Relaxed structures from a DFT study of the reaction N-H* + W(NtBu)2(NMe2)2 → N-W(NtBu)(NHtBu)(NMe2)2* (addition across a double bond) on β-Si3N4(0001) with 6.0 NH2 and 6.0 NH per nm²

They can include metastable forms, forms that only their symmetry keeps from distorting, and reference structures, such as a clean host or a free molecule. Many lattices were held, and may come from another functional. Learned potentials proposed many of the starting structures, and made any amorphous part.

A slab (12 C, 75 H, 73 N, 45 Si and 1 W atoms), relaxed in r2SCAN+rVV10 with the first 60 atoms held:
206
Lattice="13.1581 0 0 -6.5791 11.3953 0 0 0 30" pbc="T T F"
H 10.907 0.976 6
H 6.859 1.361 6
H 1.971 1.461 6
H 4.328 4.775 6
H 0.28 5.159 6
H 8.55 5.26 6
H -2.251 8.573 6
H 6.859 8.958 6
H 1.971 9.058 6
H 4.546 1.866 6.36
H -0.657 2.727 6.36
H 9.269 3.005 6.359
H -2.033 5.664 6.36
H 5.922 6.525 6.36
H 2.689 6.803 6.359
H 4.546 9.463 6.36
H -0.657 10.323 6.36
H -3.89 10.602 6.359
N 8.772 0 7.197
Si 10.487 0.212 7.197
Si 7.731 1.379 7.197
Si 1.52 2.207 7.197
N -0.203 2.392 7.197
N 4.609 2.426 7.197
N 8.752 2.779 7.197
N 2.193 3.798 7.197
Si 3.908 4.011 7.197
Si 1.152 5.177 7.197
Si 8.099 6.006 7.197
N -1.97 6.225 7.197
N 6.376 6.191 7.197
N 2.173 6.577 7.197
N -4.386 7.597 7.197
Si -2.672 7.809 7.197
Si 7.731 8.975 7.197
Si 1.52 9.804 7.197
N -0.203 9.989 7.197
N 4.609 10.023 7.197
N -4.406 10.375 7.197
N 4.386 0 8.649
N 10.985 1.02 8.649
N 1.97 1.372 8.649
N 6.783 1.406 8.649
Si 5.059 1.591 8.649
Si -1.152 2.42 8.649
Si 9.251 3.586 8.649
N -2.193 3.799 8.649
N 4.406 4.818 8.649
N 0.203 5.205 8.649
N 8.549 5.171 8.649
Si -1.52 5.389 8.649
Si 5.427 6.218 8.649
Si 2.672 7.384 8.649
N 4.386 7.597 8.649
N -2.173 8.617 8.649
N 1.97 8.969 8.649
N 6.782 9.003 8.649
Si 5.059 9.188 8.649
Si -1.152 10.017 8.649
Si -3.908 11.183 8.649
Si 10.494 0.199 10.101
Si 7.743 1.387 10.095
Si 1.505 2.212 10.098
N -0.22 2.395 10.093
N 4.614 2.414 10.085
N 8.762 2.791 10.096
N 2.191 3.804 10.127
Si 3.912 3.999 10.102
Si 1.157 5.193 10.103
Si 8.082 6.005 10.102
N -1.967 6.207 10.094
N 6.357 6.19 10.098
N 2.175 6.602 10.104
N 8.77 7.595 10.129
Si -2.666 7.794 10.095
Si 7.738 8.987 10.098
Si 1.512 9.8 10.122
N -0.212 9.981 10.091
N 4.616 10.006 10.095
N -4.401 10.388 10.089
N 2.197 11.392 10.134
N 1.953 1.378 11.548
N 6.795 1.417 11.535
Si 5.077 1.577 11.536
N -2.165 8.596 11.542
Si -1.158 10 11.548
Si -3.906 11.204 11.543
N 10.994 1.002 11.554
Si -1.163 2.411 11.554
Si 9.236 3.597 11.564
N 4.409 4.795 11.559
N 0.21 5.222 11.556
N 8.525 5.173 11.558
Si -1.511 5.384 11.558
Si 5.411 6.198 11.56
Si 2.657 7.412 11.568
N 1.951 8.987 11.605
N 6.792 9.019 11.552
Si 5.071 9.177 11.554
N -2.188 11.388 11.625
N 10.957 3.796 11.658
N 4.381 7.591 11.661
N -0.148 2.433 12.926
N 4.55 2.437 12.901
N 6.418 6.224 12.945
N -2.019 6.253 12.941
N -0.166 10.021 12.936
N 4.543 10.038 12.931
N -4.392 10.33 12.922
Si 10.483 0.229 13.017
Si 7.695 1.359 13.011
Si 1.545 2.211 13.013
N 8.722 2.73 12.952
Si 3.898 3.999 13.022
Si 1.135 5.154 13.019
Si 8.114 6.009 13.019
N 2.155 6.533 12.953
Si -2.685 7.827 12.999
Si 7.74 8.972 13
Si 1.524 9.823 13.099
N 8.774 0.023 13.2
N 2.191 3.804 13.169
N -4.388 7.599 13.17
H 4.172 1.807 13.607
H 9.476 2.682 13.639
H -0.481 3.112 13.612
H -2.451 5.623 13.619
H 6.104 6.932 13.609
H 4.154 9.412 13.633
H -3.63 10.279 13.6
H -0.534 10.703 13.602
H 2.887 6.514 13.657
N 11.015 1.092 14.41
N 6.624 1.22 14.353
H 12 1.328 14.414
N 2.106 1.383 14.417
N 0.134 5.073 14.424
N 8.683 5.189 14.429
N -2.261 8.763 14.384
N 6.756 8.95 14.419
N 4.399 4.701 14.499
H 5.303 5.149 14.547
H -0.541 5.818 14.535
H 1.792 8.059 14.459
H -1.277 8.96 14.52
H 6.127 9.738 14.518
H 1.8 0.433 14.574
H 5.974 1.966 14.557
H 8.367 4.241 14.584
H 4.281 7.403 14.603
N 1.926 9.065 14.606
H 3.717 5.142 15.095
H 6.979 0.774 15.187
H -2.701 8.454 15.239
H 10.733 0.66 15.285
H 2.116 1.931 15.267
H 0.649 4.922 15.283
H 8.638 5.735 15.28
H 7.279 8.792 15.272
H 8.848 0.097 15.444
C 4.327 7.596 15.681
H 4.7 8.623 15.769
H 7.881 2.369 15.983
H 9.65 2.43 16.02
H 5.109 6.954 16.105
H -1.035 7.272 16.081
N 3.047 7.397 16.35
N 2.318 11.186 16.415
H -1.531 9.913 16.534
C 8.754 2.281 16.629
W 2.134 9.178 16.666
H 3.51 5.461 17.08
C -1.119 7.143 17.16
H 4.933 10.049 17.292
C 8.802 0.936 17.37
H 8.708 3.089 17.366
C 3.071 6.412 17.413
H -2.155 6.887 17.407
H -0.479 6.308 17.456
N 0.648 8.745 17.462
H 6.646 0.833 17.592
C -1.623 9.597 17.574
H 10.949 1.032 17.73
H 2.052 6.217 17.757
H -2.663 9.314 17.766
C -0.689 8.423 17.888
C 7.538 0.801 18.223
C 4.668 9.539 18.224
H -1.378 10.451 18.209
C 10.017 1.015 18.303
H 3.651 6.747 18.289
H 5.203 8.578 18.252
N 3.233 9.351 18.325
H 0.96 11.245 18.762
H 9.964 1.941 18.885
H 10.046 0.186 19.004
H 7.474 1.615 18.953
H 5.045 10.153 19.054
C -0.699 8.164 19.399
H -0.01 7.357 19.66
H -1.706 7.874 19.712
C 2.842 9.112 19.699
H 1.779 8.9 19.761
H -0.418 9.065 19.951
H 3.397 8.267 20.135
H 3.065 9.991 20.327

A slab (12 C, 75 H, 73 N, 45 Si and 1 W atoms), relaxed in r2SCAN+rVV10 with the first 60 atoms held:
206
Lattice="13.1581 0 0 -6.5791 11.3953 0 0 0 30" pbc="T T F"
H 10.907 0.976 6
H 6.859 1.361 6
H 1.971 1.461 6
H 4.328 4.775 6
H 0.28 5.159 6
H 8.55 5.26 6
H -2.251 8.573 6
H 6.859 8.958 6
H 1.971 9.058 6
H 4.546 1.866 6.36
H -0.657 2.727 6.36
H 9.268 3.005 6.359
H -2.033 5.664 6.36
H 5.922 6.525 6.36
H 2.69 6.803 6.359
H 4.546 9.463 6.36
H -0.657 10.323 6.36
H -3.89 10.602 6.359
N 8.772 0 7.197
Si 10.487 0.212 7.197
Si 7.731 1.378 7.197
Si 1.52 2.207 7.197
N -0.203 2.392 7.197
N 4.609 2.426 7.197
N 8.752 2.779 7.197
N 2.193 3.798 7.197
Si 3.908 4.011 7.197
Si 1.152 5.177 7.197
Si 8.099 6.006 7.197
N -1.97 6.225 7.197
N 6.376 6.19 7.197
N 2.173 6.577 7.197
N -4.386 7.597 7.197
Si -2.672 7.809 7.197
Si 7.731 8.975 7.197
Si 1.52 9.804 7.197
N -0.203 9.989 7.197
N 4.609 10.023 7.197
N -4.406 10.375 7.197
N 4.386 0 8.649
N 10.985 1.02 8.649
N 1.97 1.372 8.649
N 6.782 1.406 8.649
Si 5.059 1.591 8.649
Si -1.152 2.42 8.649
Si 9.251 3.586 8.649
N -2.193 3.798 8.649
N 4.406 4.818 8.649
N 0.203 5.205 8.649
N 8.549 5.171 8.649
Si -1.52 5.39 8.649
Si 5.427 6.218 8.649
Si 2.672 7.384 8.649
N 4.386 7.597 8.649
N -2.173 8.617 8.649
N 1.97 8.969 8.649
N 6.782 9.003 8.649
Si 5.059 9.188 8.649
Si -1.152 10.017 8.649
Si -3.908 11.183 8.649
Si 10.491 0.198 10.098
Si 7.741 1.386 10.098
Si 1.505 2.211 10.099
N -0.219 2.393 10.094
N 4.616 2.415 10.093
N 8.764 2.789 10.093
N 2.192 3.802 10.127
Si 3.913 3.998 10.101
Si 1.159 5.192 10.101
Si 8.084 6.006 10.1
N -1.963 6.209 10.096
N 6.358 6.191 10.097
N 2.179 6.596 10.103
N 8.77 7.596 10.126
Si -2.666 7.796 10.097
Si 7.737 8.987 10.096
Si 1.508 9.798 10.118
N -0.215 9.985 10.094
N 4.612 10.005 10.097
N -4.4 10.388 10.089
N 2.194 11.39 10.128
N 10.989 1 11.548
N 1.959 1.377 11.547
N 6.795 1.419 11.544
N -2.168 8.602 11.542
N 6.788 9.017 11.547
Si -3.906 11.201 11.543
N 4.389 0.001 11.637
Si 5.08 1.585 11.551
Si -1.163 2.404 11.557
Si 9.245 3.597 11.557
N 4.408 4.802 11.556
N 0.215 5.218 11.555
N 8.534 5.173 11.552
Si -1.505 5.387 11.561
Si 5.414 6.206 11.558
Si 2.655 7.402 11.575
N 1.942 8.973 11.594
Si 5.068 9.181 11.559
Si -1.161 10.005 11.553
N -2.193 3.798 11.659
N 4.379 7.593 11.666
N -0.153 2.402 12.934
N 4.573 2.449 12.935
N 8.738 2.727 12.94
N 6.424 6.215 12.939
N -2.002 6.264 12.949
N -0.176 10.009 12.944
N 4.551 10.049 12.945
N -4.399 10.328 12.92
Si 10.46 0.231 13.007
Si 7.711 1.358 13.012
Si 1.542 2.199 13.012
Si 3.903 4.015 13.014
Si 1.142 5.141 13.015
Si 8.12 6.008 13.011
N 2.165 6.52 12.968
Si -2.677 7.837 13.006
Si 7.741 8.961 12.989
Si 1.514 9.81 13.078
N 8.762 0.001 13.164
N 2.2 3.789 13.176
N -4.381 7.595 13.157
H 4.168 1.814 13.622
H 9.505 2.66 13.613
H -0.486 3.087 13.614
H -2.457 5.636 13.615
H 2.947 6.428 13.62
H 6.099 6.91 13.613
H 4.119 9.426 13.628
H -3.628 10.26 13.588
H -0.545 10.654 13.642
N 10.888 1.147 14.401
N 6.716 1.259 14.408
N 2.107 1.367 14.42
N 4.34 4.92 14.427
N 0.118 5.008 14.397
N 8.689 5.183 14.42
H 1.758 8.015 14.435
N -2.313 8.791 14.393
N 6.743 8.907 14.389
H 1.807 0.408 14.538
H 8.387 4.225 14.542
H 5.326 5.12 14.543
H -0.584 5.721 14.527
H 6.062 9.651 14.457
H 11.866 1.342 14.562
H 6.068 2 14.626
N 1.944 9.016 14.563
H -1.357 8.993 14.663
H 4.604 7.963 15.147
H 7.159 0.842 15.218
H 10.416 0.825 15.237
H -2.872 8.546 15.2
H 2.02 1.894 15.28
H 3.936 4.555 15.281
H 0.59 4.778 15.262
H 8.609 5.713 15.279
H 7.228 8.764 15.265
H 0.481 7.003 15.94
H 5.433 10.615 15.99
H 8.692 2.391 16.095
H -1.262 7.267 16.079
C 4.34 7.993 16.212
H 3.55 7.249 16.365
C -0.289 7.502 16.532
W 1.919 9.528 16.539
N -0.055 8.927 16.585
N 3.888 9.307 16.621
H 5.224 7.665 16.78
C 4.942 10.251 16.902
N 1.768 11.246 16.877
H 6.322 1.623 16.998
H 10.135 1.933 17.014
C 9.072 2.174 17.096
H -2.05 9.173 17.201
H -1.067 10.647 17.211
C -1.048 9.576 17.411
H 4.537 11.123 17.417
H -0.288 7.027 17.535
H 5.721 9.806 17.541
C 8.291 1.026 17.743
H 8.98 3.076 17.709
C 6.833 1.459 17.948
N 1.871 8.469 18.237
H 3.442 6.217 18.338
H 0.924 8.162 18.423
H 6.284 0.708 18.519
H 6.816 2.396 18.512
H -0.871 9.429 18.497
H 4.713 8.331 18.773
H 9.952 0.455 19.028
C 8.89 0.694 19.111
H 1.874 5.944 19.118
C 2.844 6.442 19.224
C 2.656 7.958 19.38
H 3.92 9.712 19.546
H 1.797 11.23 19.547
C 4.014 8.625 19.554
H 8.785 1.55 19.785
H 3.349 6.017 20.097
H 4.44 8.322 20.515
H 0.836 7.754 20.562
C 1.825 8.218 20.645
H 1.686 9.291 20.799
H 2.319 7.803 21.528
